{"formula": "NaB₆C", "sg": "No. 38", "xc": "HSE", "calculated minimum direct band gap [eV]": 2.627, "directionally averaged hole effective mass (harmonic mean) [m_e]": 0.439}
{"formula": "SbTlF6", "sg": "R-3", "xc": "AM05", "remark": "doubtful", "directionally averaged hole effective mass (harmonic mean) [m_e]": 7.204}
{"formula": "LuAsSb", "sg": "P4/nmm", "case": "on the lattice of CeAsSb", "xc": "r²SCAN", "remark": "doubtful", "DOS near EF (about ±0.2 eV) [states/eV per atom]": 0.661}
{"formula": "half-Heusler YNiSb", "case": "ε_biax = -1.6% in the (001) plane", "xc": "r²SCAN", "calculated minimum direct band gap [eV]": 1.314}
{"formula": "LaAlTiO5", "sg": "C2/c", "case": "-1.5% biaxial strain in the (001) plane", "xc": "PET-MAD-S 1.6 (machine-learned potential)", "average volume per atom [A^3/atom]": 12.3}
{"formula": "SnSi₃O₈", "sg": "No. 5", "xc": "MACE-MPA-0+D3(BJ) (machine-learned potential)", "B0 [GPa]": 13}
{"formula": "ZrNbNi2Si4", "sg": "P4mm", "xc": "PBEsol+SOC", "calculated electronic band gap [eV]": 0.00}
{"formula": "LaPt", "sg": "No. 194", "xc": "BEEF-vdW", "E_form [eV atom⁻¹]": -1.12, "experiment": "LaPt (Cmcm): formation enthalpy = -199 kJ/mol (298 K, high temperature calorimetry)"}
{"formula": "VSi₄C₄Sn", "sg": "No. 8", "xc": "GGA-PBEsol", "mass per unit volume [g/cm3]": 4.588, "mean nearest-neighbor separation [Å]": 1.929, "lattice parameter along the a axis [Å]": 11.32, "lattice constant b [Å]": 3.142, "lattice constant c [Å]": 7.565, "β (conventional cell) [°]": 117.4}
{"formula": "KBaGeO₃F", "sg": "No. 187", "xc": "HSE06@PBE", "calculated minimum direct band gap [eV]": 4.587}
{"formula": "BeSn2HgSe4", "sg": "P2/m", "xc": "r²SCAN", "remark": "doubtful: it includes the strain energy of another functional's geometry", "E_form [eV atom⁻¹]": -0.22}
{"formula": "V₂CAs₂", "sg": "No. 166", "xc": "N12", "remark": "doubtful: the average over energy may be far from the value at the Fermi level itself, and can even change the other way", "DOS near EF (about ±0.2 eV) [states/eV per atom]": 0.690}
{"formula": "Co2Ag3Al3", "sg": "P4/mmm", "xc": "WC", "total magnetic moment per atom [μB per atom]": 0.11}
{"formula": "Ba₂LaBiO₆", "sg": "No. 12", "xc": "GGA-PBEsol", "B0 [GPa]": 114}
{"formula": "Cs₂LiCoF₆", "sg": "No. 164", "xc": "AM05", "total magnetic moment per atom [μB per atom]": 0.40}
{"formula": "CuPbF₆", "sg": "No. 163", "xc": "r²SCAN", "DOS near EF (about ±0.4 eV) [states/eV per atom]": 0.271, "spin polarization near the Fermi level [%]": -97.87, "largest local magnetic moment (spin contribution) [Bohr magnetons]": 0.867}